DFT results

harmonic transition-state theory on RPBE//rev-vdW-DF2 predicts that the surface reaction BH₃_ads → BH₂_ads + H_ads on single-crystal Rh(211) has a log10(k_1/s⁻¹), forward step, T = 200 °C of 12.5, a log10(k_1/s⁻¹), forward step, T = 300 °C of 12.8, a log10(k_1/s⁻¹), forward step, T = 400 °C of 13.0, a 300 °C reverse rate constant per site at unit coverages, log10(k/s⁻¹) of 8.4 and a log10 of the reactive sticking probability at 300 °C of 0.0.

harmonic transition-state theory on RPBE//rev-vdW-DF2 gives HfNBr₂(ads) → HfBr₂(ads) + N(ads) on HfN(100) (Hf/N termination) (remark: the program warned about an electronic state) a log10(k_1/s⁻¹), forward step, T = 200 °C of -20.6, a log10(k_1/s⁻¹), forward step, T = 300 °C of -14.8, a log10(k_1/s⁻¹), forward step, T = 400 °C of -10.7 and a 300 °C reverse rate constant per site at unit coverages, log10(k/s⁻¹) of 6.4.

harmonic transition-state theory on RPBE//rev-vdW-DF2 gives the reaction star-C4* → CCC* + C* on Al/Ni-terminated NiAl(110) (star-C4: three bare carbon atoms around a fourth) a log10(k_1/s⁻¹), forward step, T = 200 °C of 4.7, a log10(k_1/s⁻¹), forward step, T = 300 °C of 6.2, a log10(k_1/s⁻¹), forward step, T = 400 °C of 7.3 and a 300 °C reverse rate constant per site at unit coverages, log10(k/s⁻¹) of -4.4.

harmonic transition-state theory on RPBE//rev-vdW-DF2 gives the elementary step SiBrI₂* + * → SiI₂* + Br* on tetragonal WSi₂(112) with Si termination (remark: the saddle has no imaginary mode on a rigid slab) a log10(k_1/s⁻¹), forward step, T = 200 °C of 11.4, a log10(k_1/s⁻¹), forward step, T = 300 °C of 11.6 and a log10(k_1/s⁻¹), forward step, T = 400 °C of 11.7.

harmonic transition-state theory on RPBE//rev-vdW-DF2 gives the CCCHCH(O)O* fragmentation step giving CHCC* + HCOO* on an W(110) slab a log10(k_1/s⁻¹), forward step, T = 200 °C of 3.3, a log10(k_1/s⁻¹), forward step, T = 300 °C of 5.2, a log10(k_1/s⁻¹), forward step, T = 400 °C of 6.6 and a 300 °C reverse rate constant per site at unit coverages, log10(k/s⁻¹) of 5.1.

harmonic transition-state theory on rev-vdW-DF2 predicts that the reaction MoF6* → MoF5* + F* on Mo(110) precovered with 10.7 F per nm² (1.12 nm² cell) (remark: this method missed its lab check on clean surfaces' barriers; the layer rearranges into a higher form than its reference, and a lower one may exist; the layer has a lower arrangement that the search missed; DFT didn't follow the whole path; may be too fast, as any rise to the separated fragments isn't counted) has a log10(k_1/s⁻¹), forward step, T = 200 °C of 8.9, a log10(k_1/s⁻¹), forward step, T = 300 °C of 9.5 and a log10(k_1/s⁻¹), forward step, T = 400 °C of 9.8.

harmonic transition-state theory on r2SCAN+rVV10//rev-vdW-DF2 gives the surface reaction CCF₂_ads → CCF_ads + F_ads on single-crystal Ir(111) (remark: the same calculation in rev-vdW-DF2 missed its lab check on barriers) a log10(k_1/s⁻¹), forward step, T = 200 °C of 3.7, a log10(k_1/s⁻¹), forward step, T = 300 °C of 5.3, a log10(k_1/s⁻¹), forward step, T = 400 °C of 6.5 and a 300 °C reverse rate constant per site at unit coverages, log10(k/s⁻¹) of 10.6.

harmonic transition-state theory on optB88-vdW//rev-vdW-DF2 gives the transfer of one hydrogen atom from adsorbed Mo(NH₂)F to the Mo/N-terminated β-Mo₂N(001) surface to leave adsorbed Mo(NH)F (remark: the same calculation in rev-vdW-DF2 missed its lab check on barriers; the program warned about an electronic state) a log10(k_1/s⁻¹), forward step, T = 200 °C of 2.6, a log10(k_1/s⁻¹), forward step, T = 300 °C of 4.5, a log10(k_1/s⁻¹), forward step, T = 400 °C of 5.8 and a 300 °C reverse rate constant per site at unit coverages, log10(k/s⁻¹) of 1.5.

harmonic transition-state theory on RPBE//rev-vdW-DF2 predicts that the reaction CH3* → CH2* + H* on Co(0001) has a log10(k_1/s⁻¹), forward step, T = 200 °C of 6.5, a log10(k_1/s⁻¹), forward step, T = 300 °C of 7.7, a log10(k_1/s⁻¹), forward step, T = 400 °C of 8.6 and a 300 °C reverse rate constant per site at unit coverages, log10(k/s⁻¹) of 8.7.

harmonic transition-state theory on RPBE//rev-vdW-DF2 predicts that the reaction NbBr5* + SiH3* → NbBr4* + SiH3Br* on Si-terminated NbSi2(10-12) (remark: the surface itself rearranges; the barrier may be too low, as DFT didn't follow the whole path) has a common logarithm of the rate constant of the forward reaction in s⁻¹ per site, at 200 °C and unit coverages of 1.1, a common logarithm of the rate constant of the forward reaction in s⁻¹ per site, at 300 °C and unit coverages of 3.2, a common logarithm of the rate constant of the forward reaction in s⁻¹ per site, at 400 °C and unit coverages of 4.6 and a 300 °C reverse rate constant per site at unit coverages, log10(k/s⁻¹) of -0.7.

harmonic transition-state theory on RPBE//rev-vdW-DF2 gives the bond scission of adsorbed CHCHC that gives CHC* and CH* on the Si-terminated (110) surface of Mo₃Si a log10(k_1/s⁻¹), forward step, T = 200 °C of -4.1, a log10(k_1/s⁻¹), forward step, T = 300 °C of -1.0, a log10(k_1/s⁻¹), forward step, T = 400 °C of 1.2 and a 300 °C reverse rate constant per site at unit coverages, log10(k/s⁻¹) of 7.2.

harmonic transition-state theory on r2SCAN+rVV10//rev-vdW-DF2 gives Ir(CH₃CH(CH₂)CH₃)(CO)₃* → Ir(CO)₃* + CH₃CH(CH₂)CH₃* on the Al/Ir-terminated IrAl(110) surface (remark: the same calculation in rev-vdW-DF2 missed its lab check on barriers; a lower path, on which other bonds change too, may exist) a log10(k_1/s⁻¹), forward step, T = 200 °C of -2.1, a log10(k_1/s⁻¹), forward step, T = 300 °C of 0.6, a log10(k_1/s⁻¹), forward step, T = 400 °C of 2.5 and a 300 °C reverse rate constant per site at unit coverages, log10(k/s⁻¹) of -0.4.